Computed values

Cu1 Ni2 O6 Sb1 [P1] | r²SCAN+U | largest local spin moment inside an integration sphere: 1.55 μ_B
As1 Co1 O6 Sr1 [P312] | r²SCAN+U | largest local spin moment inside an integration sphere: 1.54 μ_B
Ca2 Gd1 O6 Ru1 [Pc] | r2SCAN | largest local spin moment inside an integration sphere: 6.85 μ_B | mean spin-splitting energy over the uppermost 1 eV of the occupied bands: 0.027 eV | splitting between spin-up and spin-down bands averaged over the bottom 1 eV of empty states: 0.017 eV
Cr1 Sb1 Te4 [C2/m] | r²SCAN+rVV10 | largest local spin moment inside an integration sphere: 3.07 μ_B
CoSO4 [Pnma] | r²SCAN+U | largest local spin moment inside an integration sphere: 2.61 μ_B | mean spin-splitting energy over the uppermost 1 eV of the occupied bands: 0.015 eV | splitting between spin-up and spin-down bands averaged over the bottom 1 eV of empty states: 0.002 eV | min E(other magnetic orders) − min E(altermagnetic orders): 1.2 meV per magnetic atom; vs experiment: ordered moment = 3.2 μB (β, powder, for Co, non-collinear antiferromagnetic state, low temperature, neutron diffraction)
KTiF4 [Pnma] | r²SCAN+U | largest local spin moment inside an integration sphere: 0.70 μ_B | min E(other magnetic orders) − min E(altermagnetic orders): 0.0 meV per magnetic atom
C1 Ge2 Mn2 Sc2 [C2/m] | r2SCAN | largest local spin moment inside an integration sphere: 2.41 μ_B
Ac1 Np1 Rb2 Te4 [P2/m] | r²SCAN+rVV10 | largest local spin moment inside an integration sphere: 3.87 μ_B
Au1 Cu2 F6 [C2/c] | r²SCAN+U | largest local spin moment inside an integration sphere: 0.74 μ_B | min E(other magnetic orders) − min E(altermagnetic orders): -30 meV per magnetic atom
Ba2 Cu2 Pu1 S5 [C2/m] | r2SCAN | largest local spin moment inside an integration sphere: 4.18 μ_B
Fe1 N1 Ta3 [Cmcm] | r2SCAN | largest local spin moment inside an integration sphere: 1.73 μ_B
Cu1 Gd1 O2 [R-3m] | r2SCAN | largest local spin moment inside an integration sphere: 6.86 μ_B
Ga6 Mn6 Y1 [Imm2] | r2SCAN | largest local spin moment inside an integration sphere: 3.37 μ_B | min E(other magnetic orders) − min E(altermagnetic orders): -54 meV per magnetic atom
EuHfS3 [Pnma] | r2SCAN | largest local spin moment inside an integration sphere: 6.75 μ_B | min E(other magnetic orders) − min E(altermagnetic orders): -3.4 meV per magnetic atom
Ba2 Cr2 F2 O1 Se2 [I4/mmm] | r2SCAN | largest local spin moment inside an integration sphere: 3.03 μ_B | mean spin-splitting energy over the uppermost 1 eV of the occupied bands: 0.113 eV | splitting between spin-up and spin-down bands averaged over the bottom 1 eV of empty states: 0.38 eV | maximum current spin polarization: 10 % | min E(other magnetic orders) − min E(altermagnetic orders): 0.0 meV per magnetic atom
Am1 Ba2 Cu3 O6 [P4/mmm] | r²SCAN+U | largest local spin moment inside an integration sphere: 5.43 μ_B